Crystal; Symmetry; Case; Theory; Remark; Result
dissociative electron capture by CrBr to give Cr + Br⁻ in the gas phase; -; -; PBE0-D3(BJ)//ωB97X-D3(BJ); not checked against measurements; 0 K thermochemical threshold energy -0.05 eV
Si-I; -; S–C complex (S_Si–C_Si), charge +1, spin 1/2, about C3v symmetry, nucleus: S with 3 Si at 2.30 to 2.31 Å, part of the defect, 3.21 Å from the atom with the most spin; PBEsol on HSE06 geometries; sensitive to the k-mesh; "C_Q(³³S) 22.6 MHz; spin density integrated over the atom's Voronoi cell 0.011 electrons"
amorphous SiO2 surface bearing 4.1 OH groups per nm²; -; "reaction O-H* + Mo(PhEt)2 → O-Mo(PhEt)(PhEt·H)* (Mo(PhEt)2 = bis(ethylbenzene)molybdenum) at a full inhibitor layer of trimethoxy(propyl)silane (bound by Si(nPr)(OMe)3 + H* → SiC5H13O2* + CH4O; 2.8 per nm²), lateral cell area: 1.45 nm²"; rev-vdW-DF2//r2SCAN+rVV10; "not checked against measurements; an unconfirmed saddle; one patch of a glass that a learned potential made; the slab has a lower form"; "apparent barrier (transition state vs. separated reactants) 3.57 eV; surface reaction barrier starting from the adsorbed state 4.20 eV; change in transition-state energy on inhibition, inhibited minus uninhibited, most favourable site on each surface 3.62 eV"
orthorhombic tantalum phosphide Ta5P3; Pnma; -; r2SCAN+rVV10//rev-vdW-DF2; not checked against measurements; formation energy per atom (from solid Ta and black phosphorus) -0.86 eV/atom
the aqueous equilibrium [WOF3(OH)(H2O)] + HF ⇌ [WOF4(H2O)] + H2O; -; -; PBE0-D3(BJ)/SMD//B3LYP-D4 with no outer waters; not checked against measurements, and ωB97M-V/SMD's mean absolute error on binding constants is 8.1 log units; log10 equilibrium constant (25 °C) 1.4
gas-phase dissociative ionization e⁻ + GaMe(NH3) → Ga(NH3) + CH3⁺ + 2 e⁻; -; -; r2SCAN-D4//ωB97X-D3(BJ); not checked against measurements; 0 K thermochemical threshold energy 12.58 eV
Sc segregated at the Σ9 (114)[1-10] symmetric tilt grain boundary in bcc Mo; -; solute concentration at the boundary of 1 atom/0.84 nm²; PBEsol; the same calculation in r2SCAN missed its lab check; lowest segregation energy, referenced to a substitutional site in bulk Mo (negative values favour segregation) -1.26 eV
wurtzite GaN; P63mc; Sb on Ga's site, charge +2, no free-carrier scattering, 1e20 defects/cm³, averaged over directions; r2SCAN + T-matrix and Boltzmann transport; "this method missed its lab check on dopants that give free carriers; the defect's scattering is probably a little low"; lattice thermal conductivity κ_L at room temperature including only the force-constant perturbation of the defect 182 W m⁻¹ K⁻¹
hydroxylated monoclinic ZrO2(-111), with 4.5 bridging OH per nm²; -; "reaction O-H* + Hf(NMe2)4 → O-Hf(NMe2)3* + HNMe2 (Hf(NMe2)4 = tetrakis(dimethylamido)hafnium) at a full inhibitor layer of butanal (bound by butanal + H* → C4H9O*; 3.0 per nm²), 1.33 nm² cell"; ωB97M-V//r2SCAN+rVV10; "not checked against measurements; the separated products may be too high"; ΔE_r for non-interacting reactants going to non-interacting products -1.11 eV
elementary step RhI3* + * → RhI2* + I* on Rh(111); -; -; rev-vdW-DF2; this method missed its lab check; "reaction barrier measured from the adsorbed reactant 0.23 eV; E_a,app (from the gas-phase reactant) -6.40 eV"
interstitial N at the coincidence interface of Pnma NiSi(010) with two sheets of graphene; -; one solute atom per 1.13 nm², matched at 4:21 surface cells, rotated by 12.6°, graphene strained by 2.4% and 1%; r2SCAN+rVV10; "the same calculation in r2SCAN missed its lab check; an idealized interface, with no sites tried inside the graphene"; "Rice-Wang strengthening energy per solute atom (negative if embrittling) with the solute on the graphene fracture surface 5.45 eV; change in the work of separation per area (solute on the graphene fracture surface) 0.77 J/m²"
H interstitial defect in amorphous InGaZnO4; -; q = -1, d(H–Zn) = 1.59 Å, d(H–In) = 1.93 Å, d_min(H···O) = 2.67 Å; r2SCAN; "a learned potential made the glass; this method's wavenumbers just missed their lab check"; "top harmonic frequency among the H vibrations 1754 cm⁻¹; Bader charge of H -0.45 e"
gaseous PhNMe2; -; name: N,N-dimethylaniline; ωB97X-D3(BJ); -; "smallest carbon-hydrogen bond distance 1.090 Å; longest C–H bond length 1.108 Å; smallest nitrogen-carbon bond distance 1.391 Å; longest N–C bond length 1.449 Å; minimum C-C bond length 1.394 Å; bond length r_max(C–C) 1.412 Å"
TiSi2; Fddd; Br trapped at a vacancy of Si, Br next to 5 Ti and 9 Si, including the vacancy's formation, Br taken from Br2 gas, removed Si referred to the pure element; r2SCAN+rVV10 on rescaled r2SCAN geometries; not checked against measurements; "dissolution energy neglecting zero-point vibrations 1.48 eV; energy of solution corrected for zero-point vibrations using r2SCAN frequencies 1.51 eV"
hcp Ru bicrystal interface, asymmetric 68° grain boundary, plane pair (-2 1 1 3)/(-2 1 1 -8); -; -; LAK + Landauer transport; the same calculation in r2SCAN missed its lab check; "specific resistance (resistance × area) 0.684 fΩ m²; mean electron reflectivity seen from the (-2 1 1 3) grain 54.6 %; mean electron reflectivity seen from the (-2 1 1 -8) grain 54.2 %; Landauer G/A 0.7958 ×10¹⁵ S/m²"
3-atom Co nanocluster on adsorbate-free beta-Si3N4(0001); -; without surface reaction; rev-vdW-DF2; "the same calculation in r2SCAN+rVV10 missed its lab check; a much lower form may have been missed; the surface is metastable, as it has a lower form"; energy of the heaped or upright form less the flat-lying form 2.97 eV